At the PBEsol level, the band of the rock of CH3 bonded to Si (mixed with the antisymmetric Si-C stretch of CH3 bonded to Si; the 2nd highest in wavenumber of 3 such; 2 modes per cell) at the reacting site after the step SiMe3(NMe2) → SiMe3* + NMe2* on bare α-quartz SiO2(0001), closed by siloxane bridges (1.4 nm² cell) (remark: such values missed their lab check in r2SCAN+rVV10; the product may have lower forms) shows an intensity-weighted band center in the harmonic approximation of 743 cm-1.